Computed values

formula	space group	method	remark	result	experiment
triclinic AgNp₄O₁₂	P-1	r2SCAN	-	energy above the ground-state hull 6 meV per atom; E_coh 5.99 eV per atom; ρ_calc 7.41 g cm⁻³; ΔE_f with SOC -2.838 eV per atom	-
tetragonal Pd₄Au₅	I4/mmm	r2SCAN	-	modulus of rigidity (G) 40.6 GPa; Young's modulus 113 GPa; Poisson's ratio ν 0.39; ρ_calc 16 g cm⁻³; hydrostatic bulk modulus 169 GPa; A_U 1.2	-
tetragonal V₂AuAl	I4/mmm	r2SCAN	-	ε″ (interband, 3 eV) 22; ε″ (interband, 5 eV) 6.6	-
rhombohedral Na₂ScInBr₆	R3	r2SCAN+rVV10	-	E(VB) − E(VB−1) 1.26 eV	-
cubic Cu₁₃Ge₃WS₁₆	P-43n	r2SCAN	-	ε″ (interband, 0.5 eV) 2.6; ε″ (interband, 0.75 eV) 0.65; ε″ (interband, 1 eV) 0.54; ε″ (interband, 1.25 eV) 2.1; ε″ (interband, 1.5 eV) 3.4; ε″ (interband, 2 eV) 6.5	-
La2Pd3Si	Pmm2	r2SCAN	-	volume-specific absorption cross-section σ_abs/V of a small sphere in H₂O (400–700 nm) 19 μm²/μm³; volume-specific absorption cross-section σ_abs/V of a small sphere in H₂O (700–1350 nm) 5.8 μm²/μm³	-
trigonal RbLiTiCl₆	P312	r2SCAN+rVV10	-	E(VB) − E(VB−1) 0.00 eV	-
cubic pyrochlore Y₂Ge₂O₇	-	r2SCAN	-	electric field gradient V_zz at Y -13.3 ×10²¹ V/m²; quadrupole asymmetry parameter for yttrium 0.00; electric field gradient V_zz at Ge 1.43 ×10²¹ V/m²; quadrupole asymmetry parameter for germanium 0.00; absolute value of eQV_zz/h at the germanium nucleus 6.76 MHz; highest ν_NQR(Ge) 1.13 MHz	-
Rb2Co3F8	C2/m	r2SCAN+U	-	Curie transition temperature 2.3 K; T_ord (mean field) 7.7 K; θ_CW 7.7 K; total magnon bandwidth W_mag 2.4 meV	-
trigonal Li₂PaF₆	P-31m	r2SCAN	-	Pa spin moment magnitude (with SOC) 0.75 μB; net μ_spin (SOC) 0.95 μB per formula unit	-
tetragonal NaLaCo₄P₄	P4/mmm	r2SCAN	-	μ_0M 0.19 T; DOS spin polarization at E_F 14 %	-
rhombohedral Tl₂PbZnF₆	R-3	r2SCAN	-	Zn–F nearest-neighbor distance 2.04 angstrom; Pb–F nearest-neighbor distance 2.44 angstrom; Tl–F nearest-neighbor distance 2.81 angstrom	-
monoclinic MnNbO₄	C2/m	r2SCAN+U	-	energy above the ground-state hull 27 meV per atom; ρ_calc 4.56 g cm⁻³	MnNbO4 (rutile, P42/mnm): density 5.02 g/cm³ (293 K, pycnometry)
Ti2Pd2Au3	C2/m	r2SCAN	-	volume 16.0 A^3/atom	-
tetragonal La₅GeBi₄	I4/m	r2SCAN+rVV10	-	wavelength of the dip in R(λ) 530 nm; R at the reflectance dip 32 %	-
monoclinic BaPaPN₄	P2₁/m	r2SCAN	-	P 3p orbital occupancy per atom 1.1; normalized first moment of the occupied P 3p projected density of states about the VBM -4.80 eV; N 2p orbital occupancy per atom 4.1; normalized first moment of the occupied N 2p projected density of states about the VBM -2.44 eV	-
monoclinic CsRbAu₂ZrTe₄	P2	r2SCAN+rVV10	-	E(VB) − E(VB−1) 0.40 eV	-
trigonal Rb₃Y(BO₃)₂	P-3m1	r2SCAN	-	Rb 4p orbital occupancy per atom 5.9; normalized first moment of the occupied Rb 4p projected density of states about the VBM -9.99 eV; Y 4d orbital occupancy per atom 1.2; normalized first moment of the occupied Y 4d projected density of states about the VBM -3.31 eV; B 2p orbital occupancy per atom 1.1; normalized first moment of the occupied B 2p projected density of states about the VBM -4.14 eV	-
tetragonal Pd₉AuIn₂	P4/mmm	r2SCAN	metallic, and in good metals electrons carry most of the heat	bulk-to-shear modulus ratio 4.21; longitudinal sound velocity v_L 4.25 km s⁻¹; speed of sound (transverse waves) 1.81 km s⁻¹; Debye sound velocity v_D 2.04 km s⁻¹; T_Debye 242 K; minimum lattice thermal conductivity 0.69 W/m-K	-
tetragonal RbCaCl₃	I4/mcm	r2SCAN+rVV10	-	formation energy per atom -2.64 eV per atom	-
Dy2Ti2O7	Fd-3m	r2SCAN	-	electron band mass 1.20 mₑ	-
W2Ir5Pt	Amm2	r2SCAN	-	volume 14.6 A^3/atom	-
cubic YPd₂Sb	Fm-3m	r2SCAN	-	colour parameter L* 80; CIE a* 1; b* value 23; CIELAB chroma 23	-
tetragonal Cr₃FeAl₂	P4mm	HSE06	-	theoretical E_gap 0.00 eV	-